Computed values

formula	space group	case	theory	result	measured
TiWSe2Te2	No. 156	-	SCAN+rVV10	formation energy -0.56 eV per atom	-
Pb3Sb2S4Te2	No. 166	-	rVV10	volume 29.1 Å³ per atom	-
Ga5PAs3Sb	No. 44	-	HSEsol	computed band gap 1.06 eV	-
L21 MnCo2Ge	-	+1.6% [111] uniaxial strain	PBEsol+DMFT	largest lasting moment of a d shell in the paramagnet 3.423 μB; largest instantaneous moment of a d shell 3.599 μB	-
SrMg2H6	No. 123	-	DFT-HSE06	volume 12.7 Å³ per atom	-
4H-zinc(II) sulfide	-	-	DFT-r2SCAN	lattice constant a 3.808 Å; lattice constant c 12.46 Å; density 4.137 g/cm³; mean distance to the nearest neighbour 2.333 Å; shortest distance from Zn to its first shell of neighbours 2.332 Å; longest distance from Zn to its first shell of neighbours 2.338 Å	a = 3.82, c = 12.48 Å (4H); ZnS (phase not stated): density 4.102 g/cm³
Ba4PtP	No. 10	(010) in-plane biaxial strain of -1%	DFT-PBEsol	volume 45.0 Å³ per atom	-
CaSnTe2	No. 166	-	DFT-HSE06	computed band gap 1.54 eV	-
Y2TaNbO8	No. 3	-	HSEsol+SOC	computed band gap 5.22 eV	-
Zn2MgAl2	I4/mmm	-	PET-MAD-S 1.6 (machine-learned potential)	shear modulus (Hill average) 26.47 GPa; Young's modulus (Hill average) 70.70 GPa; elastic constant C11 93.57 GPa; elastic constant C12 73.40 GPa; elastic constant C13 38.11 GPa; elastic constant C33 161.1 GPa	-
Pt4Pd3Au5	Cm	-	PET-OMAD-S (machine-learned potential)	volume 15.6 Å³ per atom	-
YSi2	P6/mmm	-	DFT-r2SCAN	lowest optical phonon at the zone centre (negative if imaginary) 128.7 cm⁻¹	-